Within PET-OMAD-S (machine-learned potential), SrLiSbTe3 (P21/m, no. 11) is found to have a bulk modulus B of 31 GPa. AlGaN2 (P3m1) (3 + 3 superlattice) was studied in hybrid DFT (HSE06), where its bulk modulus B equals 214 GPa.